DFT results

Q: What does r2SCAN+rVV10 give for Mg1 Se1 Te2 Zn2 [P3m1]?
A: The shear modulus is 22 GPa and the Young's modulus is 57 GPa.